Computed values

formula & space group & system & theory & CBM effective mass [mₑ] \\
\hline
monoclinic Al₂ScYO₆ & No. 14 & at p = 2.5 GPa & PBEsol & 0.47 \\
monoclinic ordered Sn₀.₂₅Si₀.₇₅O₂ & No. 12 & - & PBE & 0.35 \\